Calculated properties

## ordered Si1.5Ge0.5C (P6_3mc, no. 186)
r2SCAN results
lattice constant a: 3.235 Å
lattice constant c: 17.31 Å
density: 3.831 g/cm³
mean distance to the nearest neighbour: 1.975 Å